DFT results

At the PET-OMat-S (machine-learned potential) level, Au2 Si2 Sm1 (space group I4/mmm) shows a formation energy of -0.63 eV per atom.
According to MACE-MPA-0 (machine-learned potential), Cd2 Cu3 Si1 (space group P6₃/mmc) has a formation energy of -0.01 eV per atom.